Calculations on orthorhombic Pt2ScSn (Cmcm, #63) with r2SCAN meta-GGA yield a mean Bader charge (Sc) of 1.71 e, a mean Bader charge (Pt) of -1.19 e and a mean Bader charge (Sn) of 0.66 e.
Calculations on orthorhombic Au4Cl3I (Cmm2, #35) with r2SCAN+rVV10 shifted to the HSE06 gap yield a refractive index at 589 nm (along a) of 2.60, a refractive index at 589 nm (along b) of 2.55 and a refractive index at 589 nm (along c) of 2.41.
With r2SCAN meta-GGA, we obtain for tetragonal HMg2N (I41/amd, #141) a distance to the next valence band of 0.08 eV.
With GW (G0W0@r2SCAN), we obtain for CsH2AsO4 (Fdd2) a calculated least direct gap of 7.65 eV, a quasiparticle weight at valence top of 0.79, a quasiparticle weight at conduction bottom of 0.86, a calculated band gap with spin-orbit coupling of 7.65 eV and a calculated least direct gap with spin-orbit coupling of 7.65 eV.
Calculations on Cu2AuGa (I-4m2) with r2SCAN meta-GGA yield a mean Bader basin volume (Cu) of 11.8 Å³, a mean Bader basin volume (Au) of 19.0 Å³ and a mean Bader basin volume (Ga) of 12.7 Å³.
With r2SCAN meta-GGA, we obtain for Zr2Ag2Zn15 (R-3m) a reflectance (450 nm) of 53 %, a reflectance (550 nm) of 49 %, a reflectance (633 nm) of 51 % and a reflectance (650 nm) of 53 %.
With r2SCAN meta-GGA, we obtain for tetragonal Ni12Sn3Te (P4/mmm, #123) a formation energy of -0.07 eV/atom.
With r2SCAN meta-GGA, we obtain for monoclinic BCuSe2 (C2/m, #12) a mean Bader basin volume (Cu) of 13.5 Å³, a mean Bader basin volume (B) of 7.1 Å³ and a mean Bader basin volume (Se) of 26.8 Å³.
Calculations on Sr2Pt4AlGe3 (P-4m2) with r2SCAN meta-GGA yield a volume of 19.6 Å³/atom.
Calculations on monoclinic Ba3BiSb (P21/c, #14) with r2SCAN+rVV10 yield a quadrupole coupling size (Sb) of 96.9 MHz and a highest NQR line (Sb) of 28.4 MHz.
Calculations on hexagonal Cu3ScZn2 (P63/mmc, #194) with r2SCAN meta-GGA yield an electrons per atom (filled shells, Sc 3d) of 2.0, a band centre from the Fermi level (filled shells, Sc 3d) of -2.09 eV, an electrons per atom (filled shells, Cu 3d) of 9.8, a band centre from the Fermi level (filled shells, Cu 3d) of -3.35 eV, an electrons per atom (filled shells, Zn 3d) of 10 and a band centre from the Fermi level (filled shells, Zn 3d) of -7.49 eV.
With r2SCAN meta-GGA, we obtain for trigonal CuMg6Rh2 (P-3m1, #164) an interband ε2 (3 eV) of 11 and an interband ε2 (5 eV) of 4.6.